Calculated properties

| Formula | Symmetry | System | Method | Remark | Result | experiment |
|---|---|---|---|---|---|---|
| Na2HgMnCl6 | #146 | - | vdW-DF-cx | - | largest single-site spin moment (m_max) 4.525 μ_B | - |
| 33R-silicon carbide | #160 | at 4 GPa | r²SCAN | - | m_e* 0.46 m0 | SiC (phase not stated) at ambient pressure: electron mass 0.6 m_e |
| B19 TiAu | - | +1.5% [010] uniaxial strain | MS2 | - | net magnetic moment μ 0.56 μB/atom | - |
| Hf6CuGa2 | #189 | at 8 GPa | r²SCAN | - | mean density of states in a window of roughly ±0.2 eV centred on E_F 0.773 states/eV per atom | - |
| Mn2NiO8 | #147 | parallel spin alignment | mTASK | - | largest single-site spin moment (m_max) 1.531 μ_B | - |
| GdSH | #129 | at 2 GPa | BEEF-vdW | doubtful: the gap is so narrow that the bands may be crossed or inverted | calculated band gap 0.12 eV | - |
| Ba2Cu2ZnO2S2 | I4/mmm | - | MACE-MPA-0 (machine-learned potential) | without LO-TO splitting | highest-frequency Γ mode without LO–TO splitting 452 cm-1 | - |
| Ga2B3N4As | #44 | at the lattice parameters of Al2B3N4As | r²SCAN+D3(BJ) | - | average nearest-neighbor distance 1.697 Å; average first-shell bond length around the Ga site 1.914 Å | - |